LDA gives a Pb-for-Bi substitution (7-fold site) in MnBi$_2$Se$_4$ (P$\bar{1}$) (1 out of 8) (remark: not the ground state) a total magnetic moment per cell of 19 μ_B and a largest local spin magnetic moment μ$_{spin}$ of 4.571 μ_B. HSEsol gives neutral antisite Se on the Bi sublattice (site 3 of 3) in nevskite (BiSe) (cell size N$_{atoms}$ = 36) (remark: doubtful) a total magnetic moment per cell of 0.000 μ_B and a largest local spin magnetic moment μ$_{spin}$ of 0.000 μ_B.